{"formula": "fluorine-passivated Si(100)-2×1 surface with one fluorine atom on each dimer atom", "case": "etch step (*Si)2(*SiF)SiF + NH3(g) → (*Si)2(*SiF)Si(NH2) + HF(g) (NH3 replacing F), computational cell spanning 1.18 nm² in the surface plane", "xc": "r2SCAN+rVV10", "Δμ⊥ per cell (outward positive, post-step minus pre-step surface, any gas product gone) [e Å]": 0.37}
{"formula": "amorphous SiO2 slab terminated with OH at an areal density of 4.1 nm⁻²", "case": "etch step (*O)2Si(OH)2 + H2O(g) → (*O)Si(OH)3 + *OH (H2O breaking the Si-O back bond; once the site has reacted with 1 H2O), reacting Si initially has O nearest neighbors at 1.62, 1.63, 1.63 and 1.64 Å and loses its bond to the one at 1.63 Å, 1.45 nm² cell", "xc": "r2SCAN+rVV10", "remark": "one patch of a glass that a learned potential made; one site of one small amorphous model; the surface is metastable, as it has a lower form", "change in outward dipole moment per cell from the initial surface to the adsorbed products [e Å]": 0.18}